Task: estimate the r²SCANh result for Cd₂Mg₆Hg₂S₈TeSe [Pm, No. 6] (remark: doubtful: it includes the strain energy of another functional's geometry).
Answer: Cd₂Hg₈S₈TeSe–Cd₂Mg₈S₈TeSe mixing energy (Pm endmembers as reference) -1.729 meV per atom